| Formula | Symmetry | System | Method | Remark | Result |
|---|---|---|---|---|---|
| YPdAl5 | P4/mmm | neutral N interstitial, 28-atom cell | r2SCAN+SOC | - | density of states within about 0.4 eV of the Fermi level 0.268 states/eV per atom |
| Al8Ni | No. 139 | substitutional tin impurity at the aluminum site (next to 11 Al and 1 Ni), 1/24 substitution | HSE06 | doubtful | substitution energy 0.87 eV |
| (010)-oriented HfCu2Tl2S4 surface | No. 12 | film thickness 3.7 Å | PBEsol | - | theoretical band gap 0.88 eV |
| Hf2Nb2TiC5 | R3m | Ta substituting for Ti, 1 in 4 | LDA | doubtful: it includes the strain energy of another functional's geometry | substitution energy 0.12 eV |